Computed values

hexagonal FePtAs (iron platinum arsenide) (space group P-62m) by r2SCAN meta-GGA -> magnetic moment 1.04 μB/atom
orthorhombic Sr2CuO3 (strontium copper oxide) (space group Immm), (001) slab, slab thickness = 19.0 Å by PET-MAD-S 1.6 (machine-learned potential) -> surface energy 0.64 J/m2